DFT results

bare Ru(0001), trihydrido(trimethylamine)aluminium adsorbed on a full inhibitor layer of butanethiol (bound by BuSH → C4H9S* + ½ H2; 5.7 per nm²), less one molecule per cell,, 1.57 nm² cell / r²SCAN+rVV10 (remark: not checked against measurements) / adsorption energy for molecular (undissociated) adsorption, negative if favourable -0.47 eV
β-Si₃N₄(0001) slab with coverages of 6.0 nm⁻² for Si-H and 6.0 nm⁻² for NH, reaction N-H* + HfCp(NMe2)3 → N-Hf(C5H5)(NMe2)2* + HNMe2 (HfCp(NMe2)3 = (cyclopentadienyl)tris(dimethylamido)hafnium), 1.50 nm² of surface per supercell / rev-vdW-DF2//r²SCAN+rVV10 (remark: r2SCAN+rVV10 missed its lab check on barriers) / activation barrier from the adsorbed state 1.58 eV / transition-state level, with the zero of energy at the separated reactants 0.91 eV
native cobalt oxide, modelled as wurtzite CoO(0001) with 5.7 bridging OH/nm², reaction Ru(tmm)(CO)3 → C7H5O3Ru* + H* (by C-H scission, and then H2O leaves to the gas; Ru(tmm)(CO)3 = tricarbonyl(trimethylenemethane)ruthenium) at a full inhibitor layer of 3-hexyne (bound by hexyne + H* → C6H11*; 2.8 per nm²), surface cell area 1.40 nm², p = 10 Pa / transition-state theory on HSE06-D3(BJ)//r²SCAN+rVV10 (remark: not checked against measurements; an unconfirmed saddle; with estimated vibrations) / log10(net TOF / s⁻¹) at 150 °C, without competing reactions -39.2 / log10(net TOF / s⁻¹) at 250 °C, without competing reactions -31.2 / log10(net TOF / s⁻¹) at 350 °C, without competing reactions -25.7
amorphous HfO₂ surface with 6.7 F atoms per nm², (cyclopentadienyl)tris(dimethylamido)hafnium adsorbed, 1.19 nm² of surface per supercell / transition-state theory on HSE06-D3(BJ)//r²SCAN+rVV10 (remark: not checked against measurements; one patch of a glass that a learned potential made; the slab has a lower form) / Arrhenius E_des for intact molecular desorption at 250 °C 2.24 eV / log10 k_des (k_des in s⁻¹) for desorption of the intact molecule at 150 °C -3.7 / log10 k_des (k_des in s⁻¹) for desorption of the intact molecule at 250 °C 1.5 / log10 k_des (k_des in s⁻¹) for desorption of the intact molecule at 350 °C 4.9 / log10 k_des (k_des in s⁻¹) for desorption of the intact molecule at 450 °C 7.4
amorphous Al2O3 with 7.2 OH per nm², reaction MoCl5 → MoCl4* + Cl* at a full inhibitor layer of FC6H4NH2 (bound by FC6H4NH2 + OH* → C6H5NF* + H2O; 3.6 per nm²), less one molecule per cell,, 1.11 nm² cell, gas at 10 Pa / transition-state theory on HSE06-D3(BJ)//r²SCAN+rVV10 (remark: not checked against measurements; an unconfirmed saddle; one patch of a glass that a learned potential made; the slab has a lower form; with estimated vibrations) / log10 of the first-order rate constant for reaction of the adsorbed species, in s⁻¹, at 400 °C 7.0
pristine (100) surface of TiN, reaction 2 C8H17S* → C16H34S* + S* at a full inhibitor layer of 1-octanethiol (bound by OctSH → C8H17S* + ½ H2; 5.6 per nm²), 1.78 nm² of surface per supercell / transition-state theory on r²SCAN+rVV10 (remark: this method missed its lab check on layers' densities and losses; a higher saddle may lie on the way; with estimated vibrations) / Arrhenius activation energy Ea,f of the forward step, T = 250 °C 1.97 eV / base-10 logarithm of the forward frequency factor in s⁻¹ at 250 °C 13.6 / log10(kf/s⁻¹) at 250 °C -5.4 / log10 of the site-normalised forward rate (s⁻¹) at 250 °C, reverse step neglected -5.4
amorphous SiO2 with 4.1 OH per nm², reaction O-H* + RuO4 → O-RuO3(OH)* at a full inhibitor layer of (dimethylamino)dimethyl(octyl)silane (bound by SiMe2(nOct)(NMe2) + H* → SiC10H23* + C2H7N; 2.8 per nm²), less one molecule per cell,, 1.45 nm² cell / r²SCAN+rVV10 (remark: not checked against measurements; one patch of a glass that a learned potential made; the reference layer relaxed to a lower form; the slab has a lower form) / final-state energy with products adsorbed, relative to reactants at infinite separation 0.77 eV
disordered RuO2 layer on Ru(0001), with 3.8 OH per nm² (a model of ruthenium's native oxide), reaction O-H* + Ru(chd)(CO)3 → O-Ru(CO)3(chd·H)* (Ru(chd)(CO)3 = tricarbonyl(1,3-cyclohexadiene)ruthenium), 1.57 nm² cell, gas at 10 Pa / transition-state theory on rev-vdW-DF2//r²SCAN+rVV10 (remark: this method missed its lab check on sticking probabilities; a lower, reacted state exists; its electronic state is in doubt; one patch of a glass that a learned potential made; other bonds change too; the product can fall back, so it assumes a further step that takes 1 s; with estimated vibrations) / log10(net TOF / s⁻¹) at 150 °C, without competing reactions -10.5 / log10(net TOF / s⁻¹) at 250 °C, without competing reactions -11.5 / log10(net TOF / s⁻¹) at 350 °C, without competing reactions -12.2 / log10(net TOF / s⁻¹) at 450 °C, without competing reactions -12.7
Mo(110)-(2×1)-O (0.5 ML, threefold hollow sites), HfCl4 adsorbed on a full inhibitor layer of butanethiol (bound by BuSH → C4H9S* + ½ H2; 5.0 per nm²), less one molecule per cell,, 1.82 nm² of surface per supercell / rev-vdW-DF2//r²SCAN+rVV10 (remark: not checked against measurements; the reference layer relaxed to a lower form) / adsorption energy for molecular (undissociated) adsorption, negative if favourable -0.38 eV
bare W(110), reaction [C4H9S]* + Hf(MeCp)2Me2 → Me* + [C4H9S]Hf(MeCp)2Me (Hf(MeCp)2Me2 = dimethylbis(methylcyclopentadienyl)hafnium) at a full inhibitor layer of butanethiol (bound by BuSH → C4H9S* + ½ H2; 6.1 per nm²), 1.48 nm² cell / r²SCAN+rVV10 (remark: not checked against measurements; a structure isn't fully relaxed; an inhibitor lifts off the surface, over an unknown barrier; from a constrained structure, not a true saddle) / transition-state level, with the zero of energy at the separated reactants 4.77 eV / activation barrier from the adsorbed state 5.29 eV
amorphous WO₃ with 4.1 OH/nm² (model of the native oxide on W), reaction O-H* + MoCl5 → O-MoCl4* + HCl at a full inhibitor layer of trimethoxy(propyl)silane (bound by Si(nPr)(OMe)3 + H* → SiC5H13O2* + CH4O; 2.0 per nm²), 1.46 nm² of surface per supercell / HSE06-D3(BJ)//r²SCAN+rVV10 (remark: not checked against measurements; a surface atom is drawn up, over an unknown barrier; one patch of a glass that a learned potential made) / final-state energy with products adsorbed, relative to reactants at infinite separation -0.67 eV / ΔEr for non-interacting reactants going to non-interacting products -0.01 eV
bare cubic TaN(100), distorted, reaction Ru(dmbd)(CO)3 → C9H9O3Ru* + H* (by C-H scission, on the surface's metal atoms; Ru(dmbd)(CO)3 = tricarbonyl(2,3-dimethylbutadiene)ruthenium), 1.54 nm² of surface per supercell / RPBE//r²SCAN+rVV10 (remark: r2SCAN+rVV10 missed its lab check on barriers; a structure isn't fully relaxed; includes a rearrangement of the surface; its electronic state is in doubt; other bonds change too; the adsorbed molecule has a nearly broken bond; the ideal slab's distortion is peculiar to this cell) / activation barrier from the adsorbed state 1.21 eV
clean (111) surface of copper, tricarbonyl(trimethylenemethane)ruthenium adsorbed on a full inhibitor layer of 1,2,4-triazole (bound by triazole → C2H2N3* + ½ H2; 5.4 per nm²), less one molecule per cell,, surface cell area 1.48 nm², p = 10 Pa / transition-state theory on optB88-vdW//r²SCAN+rVV10 (remark: not checked against measurements; the inhibitors move aside, over an unknown barrier; with estimated vibrations) / log10 of the fractional coverage of physisorbed or chemisorbed intact molecules in equilibrium with the gas at 250 °C, not counting reactions -7.6
H/Ge(100)-(2×1) at one H per dimer atom, reaction Ge-H* + RuO4 → Ge-(RuO4·H)*, 1.28 nm² of surface per supercell / optB88-vdW//r²SCAN+rVV10 (remark: r2SCAN+rVV10 missed its lab check on barriers; a lower path may exist; the path was followed in a higher electronic state) / transition-state level, with the zero of energy at the separated reactants -0.50 eV
(NH₂ + H)/Si(100)-(2×1) (1 NH₂ and 1 H per dimer, all NH₂ on the same side of the row), reaction Si-H* + Ru(tmm)(CO)3 → Si-Ru(CO)3(tmm·H)* (Ru(tmm)(CO)3 = tricarbonyl(trimethylenemethane)ruthenium) at a full inhibitor layer of butanethiol (bound by BuSH + NH2* → C4H9S* + NH3; 3.4 per nm²), less one molecule per cell,, 1.18 nm² of surface per supercell / rev-vdW-DF2//r²SCAN+rVV10 (remark: not checked against measurements) / final-state energy with products adsorbed, relative to reactants at infinite separation -0.01 eV
amorphous MoO3 with 4.1 OH per nm² (a model of molybdenum's native oxide), reaction Mo(MeCp)(CO)2(NO) → Mo(MeCp)(CO)(NO)* + CO (Mo(MeCp)(CO)2(NO) = dicarbonyl(methylcyclopentadienyl)(nitrosyl)molybdenum), 1.46 nm² cell / rev-vdW-DF2//r²SCAN+rVV10 (remark: r2SCAN+rVV10 missed its lab check on barriers; from a constrained structure, not a true saddle; one patch of a glass that a learned potential made) / activation barrier from the adsorbed state 0.57 eV / transition-state level, with the zero of energy at the separated reactants -0.37 eV
Si₀.₅Ge₀.₅(100)-p(2×2) (bare surface, buckled dimers), Si3H8 adsorbed, 1.22 nm² of surface per supercell / r²SCAN+rVV10 (remark: one random arrangement of the alloy) / change in the surface-normal dipole moment per cell on adsorption, positive if its positive end is on the vacuum side 0.33 e Å / shift in the adsorption energy due to zero-point vibrations -0.01 eV / entropy change upon adsorption within the harmonic approximation, T = 250 °C, p = 1 bar -170 J/(mol K)
AlN(0001), with NH2 on three in four of the top Al atoms and NH3 on the rest, carrying the product of N-H* + Ru(acac)2(CO)2 → N-Ru(acac)(CO)2* + Hacac, H2 adsorbed, surface cell area 1.00 nm², p = 10 Pa / transition-state theory on ωB97M-V//r²SCAN+rVV10 (remark: not checked against measurements; the polar slab has an unscreened field; the precursor's own reaction is doubtful) / log10 of the fractional coverage of physisorbed or chemisorbed intact molecules in equilibrium with the gas at 250 °C, not counting reactions -7.8